According to DFT (PBEsol), monoclinic Co1 Ni5 in C2/m has a net spin moment of 0.79 μB per atom. At the r2SCAN meta-GGA level, tetragonal Al4 Ce1 Ir1 Si2 in P4/mmm shows a net spin moment of 0.12 μB per atom. At the DFT (PBEsol) level, trigonal Ni1 Pt5 Rh4 in P3m1 (with the lattice vectors of Rh4NiCu5) (remark: doubtful) shows a net spin moment of 0.11 μB per atom. At the LDA (VWN) level, cubic Co3 Fe1 N1 in Pm-3m shows a net spin moment of 1.44 μB per atom. According to HSE06 hybrid DFT, trigonal Ce2 O3 in P-3m1 (ε_biax = -3% in the (11-20) plane) has a net spin moment of 0.40 μB per atom. According to B3PW91, monoclinic Cl6 Mg2 Mn1 in C2/m (spins antiparallel between neighbouring (010) planes) has a net spin moment of 0.00 μB per atom. At the HSE06 hybrid DFT level, cubic Fe5 Hf1 in F-43m (ε_biax = -2% in the (001) plane) shows a net spin moment of 2.03 μB per atom. At the DFT (PBEsol) level, Mn2CoPb in F-43m (on the lattice of Mn2CoGe) shows a net spin moment of 0.76 μB per atom. At the HISS level, tetragonal Fe3 Pd4 Si1 in I4/mmm (remark: not the ground state) shows a net spin moment of 0.00 μB per atom. According to DFT (PBEsol), trigonal Co1 O6 Pb1 Ru1 in P312 (uniaxial strain ∥ [0001]: -0.75%) has a net spin moment of 0.11 μB per atom. According to DFT (PBEsol), CoRhCl6 in R-3 has a net spin moment of 0.48 μB per atom. When unstrained Co (cubic, Fm-3m) is measured, the saturation moment per atom is 1.745 μB (0 K, absolute saturation). At the WC level, cubic Co in Fm-3m (uniaxial strain ∥ [001]: -3%) shows a net spin moment of 1.62 μB per atom. According to r2SCAN meta-GGA, orthorhombic Co2 Mn1 Pd4 Pt1 in Fmm2 has a net spin moment of 1.24 μB per atom. At the v2-sregTM level, tetragonal As1 Ba1 Mn1 in P4/nmm (with the lattice vectors of BaMnP) shows a net spin moment of 0.62 μB per atom. At the OFR2 level, FeIr3 in Pm-3m (+0.75% uniaxial strain along [110]) shows a net spin moment of 0.00 μB per atom. According to DFT-LDA, hexagonal Co5 Ir1 in P-62m has a net spin moment of 1.09 μB per atom. According to r2SCAN meta-GGA, Fe10CoPd in C2/m (-2% uniaxial strain along [010]) has a net spin moment of 2.49 μB per atom. According to GAM, tetragonal Te4 V5 in I4/m has a net spin moment of 0.05 μB per atom. At the AM05 level, cubic Fe4 Pd1 Pt1 in F-43m (↑↑ spin arrangement) shows a net spin moment of 1.68 μB per atom. At the DFT (PBEsol) level, CrAu5 in Cmmm (-2.4% uniaxial strain along [010]) shows a net spin moment of 0.69 μB per atom. At the rVV10 level, monoclinic Hf1 Pt1 S6 V1 in Cm shows a net spin moment of 0.11 μB per atom. According to DFT-LDA, Sr2Fe3O5 in Cmmm (on the lattice of Sr2Cu3O5) has a net spin moment of 0.94 μB per atom. According to DFT (PBEsol), orthorhombic Ca3 O9 Ru1 Ti1 Zr1 in Amm2 has a net spin moment of 0.06 μB per atom. According to MS-PBEl, tetragonal Cu3 Ti2 in P4/nmm has a net spin moment of 0.08 μB per atom. According to HSE06 hybrid DFT, orthorhombic F4 Mn1 Zn1 in P2_12_12 has a net spin moment of 0.83 μB per atom. According to LDA+SOC, tetragonal Co2 Pd1 Pt1 in P4/mmm (FM spin arrangement) has a net spin moment of 1.07 μB per atom. According to WC, monoclinic Ca1 Cr2 S4 in P2/m (↑↑ spin arrangement) has a net spin moment of 0.86 μB per atom. As measured, Fe3Al (Fm-3m) has a saturation moment per atom of 1.3 μB. According to r2SCAN meta-GGA, D03-ordered Fe3Al has a net spin moment of 1.86 μB per atom. According to optB86b-vdW, Rh4CoSi2 in R-3m (spins parallel) has a net spin moment of 0.31 μB per atom. According to DFT-LDA, MnCuZn6 in P4/mmm (+3% biaxial strain in the (001) plane) has a net spin moment of 0.35 μB per atom. At the DFT-LDA level, orthorhombic Al3 Mn2 Pt1 in Pmmm (moments alternating up-down-up-down) shows a net spin moment of 0.00 μB per atom. At the HSE06 hybrid DFT level, cubic In1 Mn1 Pt1 Ti1 in F-43m (with the lattice vectors of TiMnPtAl) (remark: doubtful: a missing or small moment may come from starting with too little spin, or none) shows a net spin moment of 0.00 μB per atom.